compound & space group & case & method & remark & result \\
\hline
180° domain wall on the (21-30) plane in wurtzite Al0.250Ga0.750N & - & IDB* wall with one kink per 2.5 unit cells, moving by kink propagation, one random alloy configuration with 216 sites & r2SCAN+rVV10 & - & mean Al bond length in the bulk-like region of a domain 1.892 Å; mean Ga bond length in the bulk-like region of a domain 1.943 Å; mean Al bond length at the domain wall 1.887 Å; mean Ga bond length at the domain wall 1.937 Å \\
α-quartz silicon dioxide & - & Mg–C defect pair (Mg_Si–C_Si), charge -1, spin 1/2, about C1 symmetry, nucleus: Mg with 4 O at 1.87 to 2.00 Å, part of the defect, 3.67 Å from the atom with the most spin & r2SCAN on HSE06 geometries & the isotropic part lacks core polarization & isotropic hyperfine constant a(²⁵Mg) 0.14 MHz; axial component b of the ²⁵Mg hyperfine tensor (A∥ = A_iso + 2b) -0.09 MHz \\
gas-phase dissociation SiMe2Cl⁻ → SiMe2⁻ + Cl & - & - & ωB97M-V//ωB97X-D3(BJ) & not checked against measurements & dissociation energy D_0 4.97 eV \\
SiCl2F2(ads) on NbSi2(10-12) with Si termination & - & - & RPBE//rev-vdW-DF2 & the same calculation in rev-vdW-DF2 missed its lab check & adsorption energy (negative values indicate binding) 0.17 eV; formation energy w.r.t. HF(g) + SiH4(g) + HCl(g) + H2(g) -3.51 eV \\
one F atom replacing one O atom in amorphous In-Zn oxide (In:Zn atomic ratio 1:2) & - & O site, first shell in the undefected cell: 2 Zn at 1.95, 1.98 Å + 2 In at 2.17, 2.28 Å & HSE06 (relaxed in HSE06) & a learned potential made the glass; not checked against measurements; one site in one model & charge-state transition level (+/−) under the CBM -1.21 eV \\
gas-phase ligand-exchange reaction TaF5 + AlCl3 → TaClF4 + AlCl2F & - & - & ωB97M-V//ωB97X-D3(BJ) & not checked against measurements & 298 K reaction enthalpy 8.3 kJ mol⁻¹; Gibbs free energy of reaction at 100 °C and 1 bar 2.2 kJ mol⁻¹; Gibbs free energy of reaction at 200 °C and 1 bar 0.6 kJ mol⁻¹; Gibbs free energy of reaction at 300 °C and 1 bar -1.0 kJ mol⁻¹; Gibbs free energy of reaction at 400 °C and 1 bar -2.6 kJ mol⁻¹ \\
Si–O cleavage reaction of Si(OH)3-OH with HF2⁻ (solvent: water) & - & 3 additional explicit water molecules, 1 M etchant, associative mechanism & ωB97M-V/SMD//B3LYP-D4 & this method missed its lab check & electronic energy of the exit-channel complex relative to the separated-reactant asymptote -72.1 kJ mol⁻¹ \\
isolated system of one neutral potassium atom and one neutral tantalum atom & - & lowest-energy state found, classical scattering from the repulsive branch, as a function of c.m. collision energy & scalar-relativistic ωB97M-V & not checked against measurements & momentum transfer cross-section σmt at a collision energy of 100 eV 4.35 Å²; momentum transfer cross-section σmt at a collision energy of 300 eV 2.65 Å²; momentum transfer cross-section σmt at a collision energy of 1000 eV 1.42 Å²; momentum transfer cross-section σmt at a collision energy of 3000 eV 0.737 Å² \\
amorphous InGaZnO_x (In/Ga/Zn molar ratio 2/1/1) & - & In atom (bonded to 6 O; to 5 O without the defect; 3.85 Å from the defect) at interstitial H (charge -1; as H on metal; nearest metals Zn at 1.6 Å, In at 1.8 Å, In at 3.2 Å, In at 3.4 Å and Ga at 3.5 Å) & LAK on r2SCAN geometries & such values missed their lab check, which had only other elements; a learned potential made the glass; usually not the lowest form at this charge; includes a lasting rearrangement of the glass & nuclear quadrupole interaction constant C_Q(¹¹⁵In) 171 MHz \\
gaseous SnH3(tBu) & - & name: (tert-butyl)trihydridotin & ωB97M-V//ωB97X-D3(BJ) & not checked against measurements; the ion is at best metastable & adiabatic electron affinity (AEA) -0.43 eV; VDE of the anion 0.91 eV \\
AbA/BcB/AbA/CaC/AbA-stacked 5-layer WSe2 & - & sites labeled bottom to top, uppercase for anions and lowercase for cations & rev-vdW-DF2 with spin-orbit coupling & not checked against measurements & valence band edge Ev at the zone centre relative to the vacuum above the top surface -5.021 eV; fraction of the VBM state localized on layer 1 from the bottom 11 %; fraction of the VBM state localized on layer 2 from the bottom 43 %; fraction of the VBM state localized on layer 3 from the bottom 34 %; fraction of the VBM state localized on layer 4 from the bottom 11 %; fraction of the VBM state localized on layer 5 from the bottom 2 % \\
rutile-structured TiO2 with Ti-site co-substitution of 1 Y and 1 Sb per 8-f.u. supercell & - & lowest arrangement found, stress-free, space group C2/m, the ideal rutile cell's axes a ≤ b, single domain at 0 K and fixed strain & DFT (PBEsol) & the same calculation in r2SCAN+rVV10 missed its lab check; functionals disagree on whether it's polar; undoped rutile TiO2 comes out much too soft & directionally averaged static relative permittivity εr 103; static k-value in the a direction 61.7; static permittivity in the b direction 61.7; static dielectric tensor component εcc 186 \\
reaction ring-C6* → chain-C6* on Al/Sc-terminated Al3Sc(111) & - & chain-C6: a chain of bare carbon atoms, ring-C6: a ring of bare carbon atoms & harmonic transition-state theory on r2SCAN+rVV10//rev-vdW-DF2 & the same calculation in rev-vdW-DF2 missed its lab check on barriers & log10 of the forward rate constant in s⁻¹ at 200 °C -0.9; log10 of the forward rate constant in s⁻¹ at 300 °C 1.8; log10 of the forward rate constant in s⁻¹ at 400 °C 3.6; base-10 logarithm of the reverse reaction rate constant in s⁻¹ at 300 °C 6.1 \\
GaCl3 bound to hydroxylated bixbyite-phase In2O3(111), areal density of bridging OH 3.4/nm² & - & molecular adsorbate, areal density 0.56 nm⁻² & r2SCAN+rVV10 & - & adsorbate charge state from Bader charge analysis (net charge, electron gain negative) -0.12 e; adsorption-induced vacuum level shift 0.72 eV \\
gas-phase dissociative ionization e⁻ + GaMe2(OAc) → GaMe(OAc) + CH3⁺ + 2 e⁻ & - & - & r2SCAN-D4//ωB97X-D3(BJ) & not checked against measurements & thermodynamic threshold energy at 0 K 13.22 eV \\
bare Ir(111) surface & - & C atom (in C9H17N2Zr; bonded to 3 H and N; one of 4 alike) of reacted ZrCp(NMe2)3 (split into C9H17N2Zr (on Ir) and C2H6N (on Ir)), adsorbate coverage of 0.98 per nm² & PBEsol ΔSCF on r2SCAN+rVV10 geometries & its lab check passed, but had no case like this; other products may be lower & C 1s BE (vs. EF, one-point calibration to experiment) 285.12 eV \\
hydroxylated monoclinic ZrO2(-111), with 4.5 bridging OH per nm² & - & surface Zr atom (bonded to 6 O, and to O of the adsorbate; 1.8 Å below the adsorbate-free surface's top heavy atom) beside the adsorbed product of the step OH* + MeSO3H → O3SMe* + H2O, coverage 0.75 per nm² & r2SCAN ΔSCF on r2SCAN+rVV10 geometries & its lab check passed, but had no case like this; its calibration, in a metal, may not carry over; the product may have lower forms; less sure for a transition metal in a compound & Zr 3d5/2 binding energy (referenced to the vacuum level of the adsorbate-free surface, calibrated to one measured line) 186.33 eV \\
bare Cu(111) surface & - & surface Cu atom (bonded to 9 Cu, and to Br and Ge of the adsorbate; level with the adsorbate-free surface's top heavy atom; one of 2 alike) beside reacted GeBr4 (split into Br2Ge (on Cu) and 2 × Br (on Cu)), adsorbate coverage of 1.14 per nm² & r2SCAN ΔSCF on r2SCAN+rVV10 geometries & its lab check passed, but had no case like this; other products may be lower & Cu 2p3/2 BE (vs. EF, one-point calibration to experiment) 932.83 eV; copper 2p3/2 core-electron binding energy shift (ΔCEBE) from the same level in the substrate 0.03 eV; initial-state contribution to the Cu 2p3/2 core-level shift relative to the substrate peak -0.11 eV; screening component of the substrate-referenced copper 2p3/2 binding-energy shift 0.14 eV \\
ZrSi2 & Cmcm & (110) surface, outer planes as cut: Si/Si/Si/Zr at depths of 0.0/0.4/1.1/1.6 Å, axes: 3.7 × 14.8 × 3.7 Å & RPBE//rev-vdW-DF2 & not checked against measurements & specific surface energy (at mid-range chemical potentials) 1.4 J/m² \\
beta-gallia & C2/m, no. 12 & native O interstitial, charge +1, at a 3-fold site of O, C1 symmetry, local vibrational mode: the only one, mainly a stretch of O-O & RPBE at r2SCAN's lattice & its lab check passed, but had no case like this & ω_harm 1094 cm^-1 \\
aqueous Si-N bond scission in Si(NH2)2(OH)-NHSiH3 (a cluster representing silicon nitride) by H3PO4 in the presence of H3O⁺ & - & associative mechanism, 3 additional explicit waters, preformed etchant complex at 1 mol/L & LC-ωPBE-D3(BJ)/SMD//B3LYP-D4 & this method missed its lab check & Gibbs free energy of association of the separated reactants into the reactant complex at 25 °C -40.2 kJ mol⁻¹; ΔG_TS1 relative to the sum of the isolated reactants (Si–O bond making, T = 25 °C) -34.8 kJ mol⁻¹; Gibbs free energy of the first intermediate (adduct) relative to the separated reactants at 25 °C -104.5 kJ mol⁻¹; ΔG(separated reactants → TS2) at 25 °C (H transfer) -59.1 kJ mol⁻¹; Gibbs energy ΔG of the 2nd intermediate (addition complex) relative to the infinitely separated reactants at 25 °C -79.0 kJ mol⁻¹; free energy of the third activated complex (H transfer) relative to the sum of the individual reactant free energies at 25 °C -65.5 kJ mol⁻¹ \\
aqueous species Ni(C2H8N2)2(H2O)2²⁺ & - & octahedral, triplet, ligand bound by 4 amine N; ligand, in any protonation state: ethylenediamine & ωB97M-V/SMD//B3LYP-D4 with no outer waters & - & lowest Wiberg bond order from Ni to the ligand's amine N 0.21; highest Wiberg bond order from Ni to the ligand's amine N 0.22; nickel–water Wiberg bond order (WBO) 0.13 \\
Ba & Fm-3m & r2SCAN structure & HSE06 hybrid DFT & this method found a gap on its coarse mesh, which may be false; the lattice has imaginary phonons at 295 K in one or more functionals & ρ₀ × λ, isotropic constant electron mean free path 90.8 ×10⁻¹⁶ Ω m² \\
clean strained-Si (001) surface (2×1, −1.5% in-plane strain) & - & reaction Sn (adatom) + Si (top layer) → Sn (top layer) + Si (adatom) (an adatom's exchange into the top layer), 2.29 nm² simulation cell & r2SCAN+rVV10 & a bare dimer is flat rather than buckled in some state & zero-point correction to the activation barrier (from an intermediate) -0.02 eV; ΔZPE of reaction 0.00 eV \\
a free-standing (011) film of 4 cation layers cut from polar orthorhombic (Pca21) HfO2 & - & polar axis c, bare & r2SCAN+rVV10 & not checked against measurements; includes the effect of the field from its faces' net charge; it may have no barrier to the lower form; only metastable & surface excess energy per unit area relative to the parent crystal, averaged over both sides 2.125 J/m²; ΔE vs. bulk monoclinic (P21/c) 1276.4 meV per cation; E − E_min (E_min: lowest energy found for this film) 310 meV per cation \\
intermetallic LaCu2 & P6/mmm, no. 191 & single-crystalline, (11-20) top surface, in-plane current with I ⟂ [0001], specularity parameter p = 0 at all surfaces & r2SCAN + a Boltzmann size-effect model & not checked against measurements; its bulk resistivity comes from a calculation that missed its lab check & ρ_film (5 nm, 295 K) 28.3 micro-ohm cm; ρ_film (10 nm, 295 K) 22.1 micro-ohm cm; ρ_film (20 nm, 295 K) 19.1 micro-ohm cm \\
amorphous InGaZnO_x (In/Ga/Zn molar ratio 4/2/3) & - & In atom (bonded to 5 O at 2.12 to 2.16 Å) (the lower in coupling of 2 such), melt-quench model no. 6, without defects & LAK on r2SCAN geometries & such values missed their lab check, which had only other elements; a learned potential made the glass & nuclear quadrupole interaction constant C_Q(¹¹⁵In) -123 MHz \\
gas-phase ion-pair formation e⁻ + ZnEtPh → ZnEt⁺ + Ph⁻ + e⁻ & - & - & ωB97M-V//ωB97X-D3(BJ) & not checked against measurements & thermodynamic threshold energy at 0 K 9.35 eV \\
the reaction CH2CO* → CH2* + CO* on Rh(111) & - & - & harmonic transition-state theory on optB88-vdW//rev-vdW-DF2 & the same calculation in rev-vdW-DF2 missed its lab check on barriers & log10 of the forward rate constant in s⁻¹ at 200 °C 8.5; log10 of the forward rate constant in s⁻¹ at 300 °C 9.5; log10 of the forward rate constant in s⁻¹ at 400 °C 10.2; log10(k_rev/s⁻¹) at 300 °C, per site at unit coverages 1.8; log10 of the reactive sticking probability at 300 °C 0.0 \\
InGaZnO4 (amorphous, low density, 5.53 g/cm³) & - & O atom (bonded to 2 Ga and 1 Zn; 3.09 Å from the defect) at an O vacancy holding one H (charge +1; as H on metal; the missing O was bonded to 1 In and 2 Ga; nearest metals Ga at 1.7 Å, In at 2.2 Å, Ga at 2.5 Å, Zn at 3.0 Å and Ga at 3.5 Å) & r2SCAN meta-GGA & not checked against measurements; a learned potential made the glass; without the cell's charged background, about 0.2 eV higher per unit of positive charge; with the core hole its sign may differ & O 1s XPS binding energy shift (initial-state approximation) referenced to the mean of all O sites in the defect-free film 0.25 eV; initial-state O 1s core-level binding energy shift relative to the same atom in the defect-free structure 0.07 eV \\
AlN (aluminum nitride) & P63mc, no. 186 & (0001) I1 intrinsic stacking fault, εzz = +3% (z ∥ plane normal), enthalpy at the corresponding fixed σzz, repeat distance 49 Å & r2SCAN meta-GGA & not checked against measurements & theoretical narrowing of the energy gap Eg 0.077 eV; valence-band offset relative to the perfect crystal (positive when the edge is higher) 0.053 eV; E_CBM − E_CBM(perfect crystal) -0.024 eV \\
Cp adsorbed on Si-terminated NiSi2(111) & - & - & RPBE//rev-vdW-DF2 & the same calculation in rev-vdW-DF2 missed its lab check & ΔEf [CH4(g)/H2(g) reference] 6.52 eV \\